{"formula": "orthorhombic AsIn₃PSb", "sg": "#44", "case": "(100) surface, film thickness 8.7 Å", "xc": "LAK", "ionization potential [eV]": 4.91}
{"formula": "wurtzite GaN", "sg": "P63mc", "case": "(10-10) surface, 5.6 Å film", "measured": "GaN (P63mc): ionisation energy 7.5 eV (p-type; sum of electron affinity and band gap)", "xc": "HSE06@PBE", "ionization potential [eV]": 6.59}
{"formula": "rhombohedral CrI₆Ti", "sg": "#146", "case": "two-dimensional structure, 1 monolayer", "xc": "PBE+D3(BJ)", "ionization potential [eV]": 4.75}
{"formula": "cubic germanium telluride", "case": "(100) surface, film thickness 12.0 Å", "xc": "rVV10", "remark": "doubtful: the cells may differ in a second way, such as a distortion that only some of them made, so their differences needn't come from the stated change", "ionization potential [eV]": 4.29}